Computed values

Calculations on the reaction Ge-Ge + H2O → Ge-OH + H-Ge of one molecule with one Ge-Ge bond in non-crystalline GeSe (selected typical bond: 2.56 Å, target Ge coordination: 1 Se and 2 Ge, leaving Ge coordination: 1 Se and 3 Ge, angles to the bond at the leaving atom: 98°, 128°, 132°) with r2SCAN+rVV10 (remark: this method missed its lab check on reaction energies; a learned potential made the glass; the attacked bond doesn't fully break; includes a lasting rearrangement of the glass) yield a reaction free energy (25 °C, 1 bar of each gas) of 0.96 eV, a reaction free energy (400 °C, 1 bar of each gas) of 1.55 eV and a reaction free energy (900 °C, 1 bar of each gas) of 2.29 eV.